| Formula | Space group | Case | Method | Work function φ [eV] |
|---|---|---|---|---|
| PtCu2Al | I-4m2 | (100) surface, 7.5 Å film | DFT-PBEsol | 4.72 |